{"formula": "Ag₃InGa₂Se₆", "sg": "I4̄, No. 82", "xc": "DFT (r2SCAN)", "volumetric mass density [g/cc]": 5.62, "energy above the convex hull of competing phases [meV per atom]": 1, "crystal binding energy relative to isolated atoms [eV atom⁻¹]": 3.19}
{"formula": "Y7Al24WO48", "sg": "C2", "xc": "hybrid DFT (HSE06)", "calculated VBM–CBM gap [eV]": 3.4}